Computed values

* sapphire (alumina), Si_Al–Zn_Al complex, charge +1, spin 1/2, about C1 symmetry, nucleus: Al with 6 O at 1.85 to 1.97 Å, 1.86 Å from the atom with the most spin: DD-PBE0 on HSE06 geometries aluminum-27 nuclear quadrupole coupling eQV_zz/h 2.95 MHz, net spin within the atom's Voronoi cell -0.004 electrons
* wurtzite aluminum nitride, O_N–Zr_Al complex, charge 0, spin 1, about Cs symmetry, nucleus: Al with 4 N at 1.87 to 1.91 Å, 2.9 Å from the atom with the most spin, mean of 2 alike: HSE06 hybrid DFT (remark: the ground state is unsure) aluminum-27 nuclear quadrupole coupling eQV_zz/h -2.48 MHz, asymmetry parameter of the electric-field-gradient (EFG) tensor 0.05, net spin within the atom's Voronoi cell 0.049 electrons, atomic s spin population ρ_s (PAW sphere) 0.001 electrons, p-projected spin magnetization within the atom's PAW sphere 0.001 electrons, N_d↑ − N_d↓ in the atom's PAW sphere 0.009 electrons